We ran r2SCAN on tetragonal CoMn2 (No. 139) and found that its magnetization M is 0.00 μ_B/atom.
We ran r²SCAN+rVV10 on monoclinic GaAuTeSe (No. 9) and found that its magnetization M is 0.00 μ_B/atom.
When monoclinic Fe2TlCl6 (No. 15) is calculated with r2SCAN, the magnetization M is 0.00 μ_B/atom.
When tetragonal Pt7ScGe2 (No. 139) is calculated with r2SCAN, the magnetization M is 0.00 μ_B/atom.